Relaxed structures from a DFT study of Ir on Ag's site at the coherent twin boundary on (111) in Ag (Fm-3m)

They can include metastable forms, forms that only their symmetry keeps from distorting, and reference structures, such as a clean host or a free molecule. Many lattices were held, and may come from another functional. Learned potentials proposed many of the starting structures, and made any amorphous part.

A periodic cell with the fault and a point defect at one site (167 Ag and 1 Ir atoms), relaxed in r2SCAN:
168
Lattice="8.7106 -5.0291 0 0 10.0582 0 0 0 33.2291" pbc="T T T"
Ag 5.817 -3.358 2.376
Ag 1.452 -0.838 2.369
Ag 4.356 -0.839 2.363
Ag 7.259 -0.837 2.363
Ag 0 1.676 2.369
Ag 2.894 1.671 2.376
Ag 5.806 1.676 2.363
Ag 1.451 4.192 2.363
Ag 4.354 4.19 2.363
Ag 7.259 4.191 2.369
Ag 0 6.716 2.376
Ag 2.905 6.705 2.363
Ag 2.914 -1.682 4.727
Ag 5.813 -1.679 4.736
Ag 4.35 0.834 4.736
Ag 7.258 0.845 4.736
Ag 5.797 3.347 4.727
Ag 0 3.365 4.727
Ag 2.897 3.35 4.736
Ag 1.453 5.874 4.736
Ag 4.36 5.863 4.736
Ag 7.277 -4.201 4.759
Ag 1.434 0.828 4.759
Ag 0 8.403 4.759
Ag 4.352 -2.512 7.103
Ag 7.278 -2.544 7.103
Ir 0 0 7.103
Ag 2.869 -0.002 7.103
Ag 5.807 0 7.103
Ag 1.433 2.486 7.103
Ag 4.359 2.517 7.103
Ag 7.275 2.545 7.103
Ag 0 5.025 7.103
Ag 2.904 5.029 7.103
Ag 5.842 5.027 7.103
Ag 1.436 7.574 7.103
Ag 7.277 -4.201 9.446
Ag 1.434 0.828 9.446
Ag 0 8.403 9.446
Ag 2.914 -1.682 9.478
Ag 5.813 -1.679 9.469
Ag 4.35 0.834 9.469
Ag 7.258 0.845 9.469
Ag 5.797 3.347 9.478
Ag 0 3.365 9.478
Ag 2.897 3.35 9.469
Ag 1.453 5.874 9.469
Ag 4.36 5.863 9.469
Ag 5.817 -3.358 11.829
Ag 1.452 -0.838 11.836
Ag 4.356 -0.839 11.842
Ag 7.259 -0.837 11.842
Ag 0 1.676 11.836
Ag 2.894 1.671 11.829
Ag 5.806 1.676 11.842
Ag 1.451 4.192 11.842
Ag 4.354 4.19 11.842
Ag 7.259 4.191 11.836
Ag 0 6.716 11.829
Ag 2.905 6.705 11.842
Ag 4.358 -2.516 14.213
Ag 7.259 -2.514 14.212
Ag 0 0 14.212
Ag 2.904 -0.001 14.212
Ag 5.807 0 14.212
Ag 1.451 2.515 14.212
Ag 4.353 2.513 14.213
Ag 7.258 2.515 14.212
Ag 0 5.032 14.213
Ag 2.904 5.029 14.212
Ag 5.807 5.029 14.212
Ag 1.452 7.544 14.212
Ag 7.259 -4.191 16.587
Ag 2.903 -1.676 16.587
Ag 5.808 -1.676 16.588
Ag 1.452 0.838 16.587
Ag 4.355 0.837 16.588
Ag 7.258 0.839 16.588
Ag 0 3.352 16.587
Ag 2.903 3.353 16.588
Ag 5.807 3.353 16.587
Ag 1.452 5.868 16.588
Ag 4.355 5.867 16.588
Ag 0 8.382 16.587
Ag 5.807 -3.353 18.962
Ag 1.452 -0.838 18.963
Ag 4.355 -0.839 18.963
Ag 7.26 -0.838 18.963
Ag 0 1.676 18.963
Ag 2.904 1.676 18.962
Ag 5.807 1.677 18.963
Ag 1.451 4.191 18.963
Ag 4.356 4.19 18.963
Ag 7.259 4.191 18.963
Ag 0 6.705 18.962
Ag 2.904 6.706 18.963
Ag 4.355 -2.515 21.339
Ag 7.258 -2.514 21.338
Ag 0 0 21.336
Ag 2.904 0 21.338
Ag 5.807 0 21.337
Ag 1.452 2.515 21.338
Ag 4.355 2.514 21.339
Ag 7.259 2.514 21.338
Ag 0 5.029 21.339
Ag 2.904 5.029 21.337
Ag 5.807 5.03 21.338
Ag 1.452 7.543 21.338
Ag 7.26 -4.192 23.717
Ag 2.904 -1.676 23.717
Ag 5.807 -1.677 23.717
Ag 1.451 0.838 23.717
Ag 4.355 0.838 23.717
Ag 7.259 0.838 23.717
Ag 0 3.353 23.717
Ag 2.904 3.352 23.717
Ag 5.807 3.353 23.717
Ag 1.452 5.867 23.717
Ag 4.356 5.867 23.717
Ag 0 8.383 23.717
Ag 4.355 -2.515 26.095
Ag 7.258 -2.514 26.096
Ag 0 0 26.098
Ag 2.904 0 26.096
Ag 5.807 0 26.097
Ag 1.452 2.515 26.096
Ag 4.355 2.514 26.095
Ag 7.259 2.514 26.096
Ag 0 5.029 26.095
Ag 2.904 5.029 26.097
Ag 5.807 5.03 26.096
Ag 1.452 7.543 26.096
Ag 5.807 -3.353 28.472
Ag 1.452 -0.838 28.471
Ag 4.355 -0.839 28.471
Ag 7.26 -0.838 28.471
Ag 0 1.676 28.471
Ag 2.904 1.676 28.472
Ag 5.807 1.677 28.471
Ag 1.451 4.191 28.471
Ag 4.356 4.19 28.471
Ag 7.259 4.191 28.471
Ag 0 6.705 28.472
Ag 2.904 6.706 28.471
Ag 7.259 -4.191 30.847
Ag 2.903 -1.676 30.847
Ag 5.808 -1.676 30.846
Ag 1.452 0.838 30.847
Ag 4.355 0.837 30.846
Ag 7.258 0.839 30.846
Ag 0 3.352 30.847
Ag 2.903 3.353 30.846
Ag 5.807 3.353 30.847
Ag 1.452 5.868 30.846
Ag 4.355 5.867 30.846
Ag 0 8.382 30.847
Ag 4.358 -2.516 33.221
Ag 7.259 -2.514 33.222
Ag 0 0 33.222
Ag 2.904 -0.001 33.222
Ag 5.807 0 33.222
Ag 1.451 2.515 33.222
Ag 4.353 2.513 33.221
Ag 7.258 2.515 33.222
Ag 0 5.032 33.221
Ag 2.904 5.029 33.222
Ag 5.807 5.029 33.222
Ag 1.452 7.544 33.222

A periodic cell with the fault and a point defect at one site (167 Ag and 1 Ir atoms), relaxed in r2SCAN:
168
Lattice="8.7106 -5.0291 0 0 10.0582 0 0 0 33.2291" pbc="T T T"
Ag 7.269 -2.521 0
Ag 4.345 2.509 0
Ag 1.452 7.556 0
Ag 4.371 -0.847 2.348
Ag 1.452 4.208 2.348
Ag 7.244 4.182 2.348
Ag 1.452 -0.817 2.384
Ag 7.269 -0.84 2.36
Ag 0.018 1.666 2.384
Ag 2.885 1.666 2.384
Ag 5.8 1.668 2.36
Ag 8.707 1.686 2.36
Ag 4.345 4.189 2.36
Ag 2.907 6.715 2.36
Ag 5.814 6.698 2.36
Ag 7.295 -4.191 4.725
Ag 5.807 -1.676 4.723
Ag 2.886 -1.645 4.725
Ir 1.452 0.838 4.72
Ag 4.319 0.838 4.725
Ag 7.259 0.838 4.725
Ag 0.019 3.321 4.725
Ag 2.885 3.321 4.725
Ag 5.807 3.353 4.723
Ag 1.452 5.867 4.723
Ag 4.355 5.867 4.725
Ag 0.018 8.413 4.725
Ag 7.243 -2.506 7.103
Ag 0.021 0.012 7.07
Ag 2.882 0.012 7.07
Ag 5.799 0.006 7.093
Ag 8.709 -0.01 7.093
Ag 1.452 2.49 7.07
Ag 4.371 2.524 7.103
Ag 7.268 2.518 7.093
Ag 2.905 5.019 7.093
Ag 5.815 5.035 7.093
Ag 1.452 7.526 7.103
Ag 4.346 7.547 7.093
Ag 2.905 -1.67 9.466
Ag 5.808 -1.677 9.471
Ag 1.452 0.838 9.469
Ag 4.351 0.834 9.466
Ag 7.259 0.838 9.468
Ag 0.006 3.351 9.466
Ag 2.897 3.351 9.466
Ag 5.806 3.352 9.471
Ag 8.709 3.359 9.466
Ag 1.452 5.869 9.471
Ag 4.355 5.867 9.468
Ag 7.264 5.863 9.466
Ag 1.452 -0.839 11.843
Ag 4.356 -0.839 11.847
Ag 7.259 -0.837 11.842
Ag 0 1.677 11.843
Ag 2.904 1.677 11.843
Ag 5.808 1.676 11.842
Ag 8.71 1.676 11.842
Ag 1.452 4.192 11.847
Ag 4.355 4.192 11.842
Ag 7.258 4.19 11.847
Ag 2.904 6.705 11.842
Ag 5.806 6.705 11.842
Ag 7.259 -2.515 14.217
Ag 0 0 14.22
Ag 2.904 0 14.22
Ag 5.807 0.002 14.221
Ag 8.709 -0.001 14.221
Ag 1.452 2.515 14.22
Ag 4.355 2.514 14.217
Ag 7.26 2.514 14.221
Ag 2.905 5.028 14.221
Ag 5.807 5.031 14.221
Ag 1.452 7.544 14.217
Ag 4.354 7.543 14.221
Ag 7.259 -4.19 16.595
Ag 2.903 -1.676 16.595
Ag 5.807 -1.676 16.592
Ag 1.452 0.838 16.594
Ag 4.355 0.839 16.595
Ag 7.259 0.838 16.597
Ag 0 3.352 16.595
Ag 2.904 3.352 16.595
Ag 5.807 3.353 16.592
Ag 1.452 5.867 16.592
Ag 4.355 5.867 16.597
Ag 0.001 8.382 16.595
Ag 5.808 -3.352 18.969
Ag 1.452 -0.838 18.969
Ag 4.356 -0.839 18.969
Ag 7.258 -0.839 18.969
Ag 0 1.676 18.969
Ag 2.903 1.676 18.969
Ag 5.807 1.677 18.969
Ag 1.452 4.192 18.969
Ag 4.356 4.19 18.969
Ag 7.258 4.19 18.969
Ag 0.001 6.705 18.969
Ag 2.902 6.705 18.969
Ag 4.355 -2.514 21.343
Ag 7.26 -2.515 21.343
Ag 0.001 0 21.343
Ag 2.903 0 21.343
Ag 5.807 0 21.343
Ag 1.452 2.514 21.343
Ag 4.354 2.514 21.343
Ag 7.259 2.515 21.343
Ag 0 5.029 21.343
Ag 2.904 5.029 21.343
Ag 5.807 5.029 21.343
Ag 1.452 7.545 21.343
Ag 7.258 -4.191 23.721
Ag 2.904 -1.677 23.721
Ag 5.808 -1.677 23.718
Ag 1.452 0.838 23.722
Ag 4.356 0.838 23.721
Ag 7.259 0.838 23.722
Ag 0 3.353 23.721
Ag 2.904 3.353 23.721
Ag 5.807 3.352 23.718
Ag 1.452 5.868 23.718
Ag 4.355 5.867 23.722
Ag 0 8.381 23.721
Ag 4.356 -2.514 26.097
Ag 7.259 -2.515 26.098
Ag 0 0 26.098
Ag 2.904 0 26.098
Ag 5.807 -0.001 26.097
Ag 1.452 2.515 26.098
Ag 4.355 2.514 26.098
Ag 7.258 2.516 26.097
Ag 0.001 5.029 26.097
Ag 2.902 5.029 26.097
Ag 5.807 5.028 26.097
Ag 1.452 7.544 26.098
Ag 5.808 -3.354 28.469
Ag 1.452 -0.838 28.472
Ag 4.355 -0.838 28.472
Ag 7.26 -0.838 28.469
Ag 0 1.676 28.472
Ag 2.903 1.676 28.472
Ag 5.807 1.675 28.469
Ag 1.452 4.191 28.472
Ag 4.354 4.191 28.469
Ag 7.259 4.191 28.472
Ag -0.001 6.706 28.469
Ag 2.904 6.706 28.469
Ag 7.259 -4.191 30.846
Ag 2.904 -1.676 30.846
Ag 5.811 -1.679 30.844
Ag 1.452 0.838 30.847
Ag 4.355 0.838 30.846
Ag 7.259 0.838 30.843
Ag 0 3.353 30.846
Ag 2.903 3.353 30.846
Ag 5.803 3.351 30.844
Ag 1.452 5.872 30.844
Ag 4.355 5.867 30.843
Ag 0 8.382 30.846
Ag 4.358 -2.516 33.212
Ag -0.001 0 33.222
Ag 2.904 0 33.222
Ag 5.81 -0.002 33.212
Ag 1.452 2.515 33.222
Ag 7.256 2.513 33.212
Ag 0 5.032 33.212
Ag 2.903 5.032 33.212
Ag 5.804 5.027 33.212

A periodic cell with the fault and a point defect at one site (167 Ag and 1 Ir atoms), relaxed in r2SCAN:
168
Lattice="8.7106 -5.0291 0 0 10.0582 0 0 0 33.2291" pbc="T T T"
Ag 2.904 0.021 0.016
Ag 1.47 2.504 0.016
Ag 4.337 2.504 0.016
Ag 5.807 -3.353 2.354
Ag 1.47 -0.807 2.354
Ag 4.337 -0.807 2.354
Ag 7.259 -0.838 2.354
Ag 0.036 1.677 2.354
Ir 2.904 1.676 2.354
Ag 5.771 1.677 2.354
Ag 1.47 4.16 2.354
Ag 4.338 4.16 2.354
Ag 7.259 4.191 2.354
Ag 0 6.705 2.354
Ag 2.904 6.705 2.354
Ag 7.265 -4.185 4.717
Ag 5.799 -1.674 4.717
Ag 8.699 -1.67 4.726
Ag 1.471 0.849 4.691
Ag 4.336 0.849 4.691
Ag 7.253 0.844 4.717
Ag 2.904 3.331 4.691
Ag 5.819 3.359 4.726
Ag 1.45 5.86 4.717
Ag 4.357 5.86 4.717
Ag 0.008 8.384 4.717
Ag 2.904 8.368 4.726
Ag 7.258 -2.513 7.094
Ag 0.01 0.006 7.08
Ag 2.904 0 7.087
Ag 5.797 0.006 7.08
Ag 8.708 0 7.094
Ag 1.452 2.515 7.087
Ag 4.355 2.515 7.087
Ag 7.26 2.516 7.094
Ag 2.904 5.018 7.08
Ag 5.809 5.029 7.094
Ag 1.453 7.542 7.094
Ag 4.354 7.542 7.094
Ag 2.904 -1.677 9.47
Ag 5.808 -1.676 9.467
Ag 1.452 0.839 9.466
Ag 4.355 0.839 9.466
Ag 7.259 0.837 9.467
Ag 0 3.353 9.47
Ag 2.904 3.352 9.466
Ag 5.807 3.353 9.47
Ag 8.709 3.353 9.467
Ag 1.453 5.868 9.467
Ag 4.354 5.868 9.467
Ag 7.259 5.866 9.467
Ag 5.807 -3.353 11.845
Ag 1.452 -0.838 11.842
Ag 4.355 -0.838 11.842
Ag 7.259 -0.838 11.844
Ag 0 1.676 11.842
Ag 2.904 1.676 11.843
Ag 5.807 1.676 11.842
Ag 1.452 4.191 11.842
Ag 4.356 4.191 11.842
Ag 7.259 4.191 11.844
Ag 0 6.705 11.845
Ag 2.904 6.705 11.844
Ag 4.355 -2.514 14.219
Ag 7.26 -2.514 14.219
Ag 0 0 14.218
Ag 2.904 0 14.219
Ag 5.807 0 14.218
Ag 1.452 2.515 14.219
Ag 4.356 2.515 14.219
Ag 7.258 2.515 14.219
Ag 0 5.028 14.219
Ag 2.904 5.029 14.218
Ag 5.807 5.028 14.219
Ag 1.452 7.544 14.219
Ag 7.259 -4.192 16.593
Ag 5.807 -1.675 16.593
Ag 8.71 -1.676 16.595
Ag 1.452 0.839 16.593
Ag 4.355 0.839 16.593
Ag 7.258 0.837 16.593
Ag 2.904 3.352 16.593
Ag 5.808 3.353 16.595
Ag 1.453 5.867 16.593
Ag 4.354 5.867 16.593
Ag 0 8.383 16.593
Ag 2.904 8.381 16.595
Ag 5.807 -3.353 18.969
Ag 1.452 -0.838 18.969
Ag 4.355 -0.838 18.969
Ag 7.259 -0.838 18.969
Ag 0.001 1.676 18.969
Ag 2.904 1.676 18.969
Ag 5.806 1.676 18.969
Ag 1.452 4.19 18.969
Ag 4.355 4.19 18.969
Ag 7.259 4.191 18.969
Ag 0 6.705 18.969
Ag 2.904 6.705 18.969
Ag 4.355 -2.514 21.344
Ag 7.26 -2.514 21.344
Ag 2.904 0.001 21.344
Ag 5.808 -0.001 21.343
Ag 1.452 2.514 21.344
Ag 4.355 2.514 21.344
Ag 7.258 2.515 21.344
Ag 0 5.028 21.344
Ag 2.904 5.03 21.343
Ag 5.807 5.028 21.344
Ag 8.71 5.029 21.343
Ag 1.452 7.544 21.344
Ag 7.259 -4.192 23.722
Ag 2.904 -1.676 23.723
Ag 5.808 -1.676 23.722
Ag 1.452 0.838 23.722
Ag 4.356 0.838 23.722
Ag 7.258 0.837 23.722
Ag 0 3.353 23.723
Ag 2.904 3.353 23.722
Ag 5.807 3.353 23.723
Ag 1.453 5.867 23.722
Ag 4.354 5.867 23.722
Ag -0.001 8.383 23.722
Ag 4.356 -2.514 26.101
Ag 7.259 -2.516 26.101
Ag 0 0 26.102
Ag 2.904 0 26.102
Ag 5.807 0 26.102
Ag 1.452 2.514 26.102
Ag 4.355 2.514 26.102
Ag 7.259 2.514 26.101
Ag 0.001 5.03 26.101
Ag 2.904 5.029 26.102
Ag 5.806 5.03 26.101
Ag 1.451 7.544 26.101
Ag 5.807 -3.353 28.476
Ag 1.452 -0.838 28.477
Ag 4.356 -0.838 28.477
Ag 7.262 -0.84 28.476
Ag 0 1.676 28.477
Ag 2.904 1.676 28.478
Ag 5.807 1.676 28.477
Ag 1.452 4.191 28.477
Ag 4.355 4.191 28.477
Ag 7.256 4.189 28.476
Ag 0 6.705 28.476
Ag 2.904 6.708 28.476
Ag 5.809 -1.677 30.846
Ag 7.26 0.837 30.846
Ag 8.709 3.352 30.846
Ag 1.452 5.869 30.846
Ag 4.355 5.869 30.846
Ag 7.258 5.866 30.846
Ag 2.904 -1.665 30.86
Ag 1.452 0.838 30.854
Ag 4.355 0.838 30.854
Ag 0.01 3.347 30.86
Ag 5.798 3.347 30.86
Ag 2.904 3.353 30.854
Ag 4.357 -2.507 33.22
Ag 7.264 -2.52 33.22
Ag 5.818 -0.007 33.21
Ag 7.253 2.509 33.22
Ag 0.007 5.027 33.22
Ag 2.904 5.042 33.21
Ag 5.8 5.027 33.22
Ag 8.699 5.023 33.21
Ag 1.45 7.551 33.22

A periodic cell with the fault and a point defect at one site (167 Ag and 1 Ir atoms), relaxed in r2SCAN:
168
Lattice="8.7106 -5.0291 0 0 10.0582 0 0 0 33.2291" pbc="T T T"
Ag 1.433 -0.827 2.318
Ag 4.35 -0.833 2.344
Ag 7.257 -0.846 2.344
Ag 0 1.655 2.318
Ag 5.815 1.678 2.344
Ag 1.454 4.183 2.344
Ag 4.361 4.197 2.344
Ag 7.278 4.202 2.318
Ag 2.896 6.707 2.344
Ag 5.795 -3.346 2.354
Ag 2.916 1.683 2.354
Ag 0 6.692 2.354
Ag 7.259 -4.191 4.709
Ag 2.894 -1.671 4.703
Ag 5.805 -1.676 4.718
Ag 1.452 0.838 4.709
Ag 4.357 0.84 4.718
Ag 7.259 0.836 4.718
Ag 0 3.342 4.703
Ag 2.905 3.353 4.718
Ag 5.817 3.358 4.703
Ag 1.451 5.865 4.718
Ag 4.354 5.869 4.718
Ag 0 8.382 4.709
Ag 4.353 -2.513 7.091
Ag 7.259 -2.515 7.09
Ag 0 0 7.09
Ag 2.904 0 7.09
Ag 5.807 0 7.091
Ag 1.452 2.514 7.09
Ag 4.358 2.516 7.091
Ag 7.259 2.515 7.09
Ag 0 5.026 7.091
Ag 2.904 5.029 7.091
Ag 5.807 5.029 7.09
Ag 1.452 7.544 7.09
Ag 7.258 -4.191 9.469
Ag 2.903 -1.676 9.469
Ag 5.808 -1.676 9.471
Ag 1.452 0.838 9.469
Ag 4.355 0.838 9.471
Ag 7.259 0.839 9.471
Ag 0 3.352 9.469
Ag 2.903 3.353 9.471
Ag 5.808 3.353 9.469
Ag 1.452 5.868 9.471
Ag 4.356 5.867 9.471
Ag 0 8.381 9.469
Ag 5.807 -3.353 11.846
Ag 1.452 -0.838 11.845
Ag 4.355 -0.839 11.846
Ag 7.26 -0.838 11.846
Ag 0 1.676 11.845
Ag 2.903 1.676 11.846
Ag 5.806 1.677 11.846
Ag 1.451 4.191 11.846
Ag 4.356 4.19 11.846
Ag 7.259 4.191 11.845
Ag 0 6.706 11.846
Ag 2.904 6.707 11.846
Ag 4.355 -2.514 14.222
Ag 7.259 -2.514 14.221
Ag 0 0 14.22
Ag 2.904 0 14.221
Ag 5.807 0 14.22
Ag 1.452 2.515 14.221
Ag 4.355 2.515 14.222
Ag 7.259 2.514 14.221
Ag 0 5.029 14.222
Ag 2.904 5.029 14.22
Ag 5.807 5.029 14.221
Ag 1.452 7.543 14.221
Ag 7.26 -4.191 16.596
Ag 2.903 -1.676 16.596
Ag 5.807 -1.677 16.596
Ag 1.451 0.838 16.596
Ag 4.355 0.838 16.596
Ag 7.259 0.838 16.596
Ag 0 3.352 16.596
Ag 2.903 3.353 16.596
Ag 5.808 3.353 16.596
Ag 1.452 5.868 16.596
Ag 4.356 5.867 16.596
Ag 0 8.383 16.596
Ag 5.806 -3.352 18.971
Ag 1.451 -0.838 18.972
Ag 4.355 -0.839 18.972
Ag 7.26 -0.838 18.972
Ag 0 1.676 18.972
Ag 2.904 1.677 18.971
Ag 5.806 1.677 18.972
Ag 1.451 4.191 18.972
Ag 4.356 4.19 18.972
Ag 7.26 4.191 18.972
Ag 0 6.704 18.971
Ag 2.904 6.706 18.972
Ag 4.356 -2.515 21.348
Ag 7.259 -2.515 21.346
Ag 0 0 21.347
Ag 2.903 0 21.346
Ag 5.807 0 21.345
Ag 1.451 2.514 21.346
Ag 4.355 2.514 21.348
Ag 7.259 2.515 21.346
Ag 0 5.029 21.348
Ag 2.904 5.029 21.345
Ag 5.808 5.029 21.346
Ag 1.452 7.544 21.346
Ag 7.259 -4.191 23.726
Ag 2.904 -1.677 23.726
Ag 5.808 -1.676 23.725
Ag 1.451 0.838 23.726
Ag 4.355 0.837 23.725
Ag 7.258 0.839 23.725
Ag 0 3.353 23.726
Ag 2.903 3.353 23.725
Ag 5.807 3.353 23.726
Ag 1.452 5.868 23.725
Ag 4.355 5.866 23.725
Ag 0 8.382 23.726
Ag 4.358 -2.516 26.105
Ag 7.259 -2.515 26.105
Ag 0 0 26.106
Ag 2.903 0 26.105
Ag 5.807 0 26.104
Ag 1.451 2.515 26.105
Ag 4.353 2.513 26.105
Ag 7.259 2.515 26.105
Ag 0 5.032 26.105
Ag 2.904 5.029 26.104
Ag 5.807 5.029 26.105
Ag 1.452 7.544 26.105
Ag 5.817 -3.358 28.488
Ag 1.452 -0.838 28.482
Ag 4.357 -0.839 28.474
Ag 7.259 -0.836 28.474
Ag 0 1.676 28.482
Ag 2.894 1.671 28.488
Ag 5.805 1.676 28.474
Ag 1.451 4.193 28.474
Ag 4.354 4.19 28.474
Ag 7.259 4.191 28.482
Ag 0 6.716 28.488
Ag 2.905 6.705 28.474
Ag 2.915 -1.683 30.838
Ag 5.815 -1.678 30.848
Ag 4.35 0.833 30.848
Ag 7.257 0.846 30.848
Ag 5.795 3.346 30.838
Ag 0 3.366 30.838
Ag 2.896 3.351 30.848
Ag 1.454 5.875 30.848
Ag 4.361 5.862 30.848
Ag 7.278 -4.202 30.874
Ag 1.433 0.827 30.874
Ag 0 8.404 30.874
Ag 4.355 -2.515 33.21
Ag 7.277 -2.546 33.21
Ir 0 0 33.211
Ag 2.868 0 33.21
Ag 5.807 0 33.21
Ag 1.434 2.483 33.21
Ag 4.355 2.515 33.21
Ag 7.277 2.546 33.21
Ag 0 5.029 33.21
Ag 2.904 5.029 33.21
Ag 5.843 5.029 33.21
Ag 1.434 7.575 33.21
